Task: estimate the r2SCAN + T-matrix and Boltzmann transport result for the point defect P(C) in 4H-silicon carbide (4H phase, carbon k position, q = +1, orientation-averaged, no scattering by free electrons or holes) (remark: this method missed its lab check on dopants that give free carriers; the defect's scattering is probably a little low).
Answer: κ_L at room temperature with 1 × 10¹⁷ defects/cm³ 428 W/mK, lattice thermal conductivity at room temperature for a defect concentration of 1 × 10¹⁸ cm⁻³ 424 W/mK, κ_L at room temperature with 1 × 10¹⁹ defects/cm³ 394 W/mK, lattice thermal conductivity at room temperature for a defect concentration of 1 × 10²⁰ cm⁻³ 291 W/mK and κ_lat(300 K) at a defect concentration of 1×10²¹ cm⁻³ 159 W/mK